SrCu7O12 (space group No. 204), fluorine substitutional on oxygen (F_O), 1 in 24 by r2SCAN -> substitutional energy -2.0 eV